At the HSE06 level, N_Ge or N_Si substitutional defect at the NiSi<sub>0.5</sub>Ge<sub>0.5</sub>(010)/Si<sub>0.5</sub>Ge<sub>0.5</sub>(001) interface (1.62×10¹⁴ cm⁻²) (remark: another sort of site lies lower; a lone dopant may differ; an idealized interface; the same calculation in r2SCAN failed its lab check) shows a Schottky barrier height for electrons of 0.70 eV and a φ<sub>B</sub>,p of 0.22 eV.
According to r²SCAN with HSE06 band edges, a NbAu<sub>2</sub>/diamond(110) Schottky contact (remark: this method failed its lab check) has a φ<sub>Bn</sub> of 4.17 eV and a φ<sub>Bp</sub> of 1.13 eV.
According to r²SCAN with HSE06 band edges, a divanadium hydride/gallium nitride (000-1) Schottky contact (remark: this method failed its lab check) has a φ<sub>Bn</sub> of 0.84 eV and a φ<sub>Bp</sub> of 2.31 eV.
At the r²SCAN+rVV10 with HSE06 band edges level, P4/nmm ZrSiS(001) on I41/amd TiO2(112) (remark: this method failed a lab check: a barrier's change between two metals on one substrate) shows a φ<sub>Bn</sub> of 0.32 eV and a φ<sub>Bp</sub> of 3.27 eV.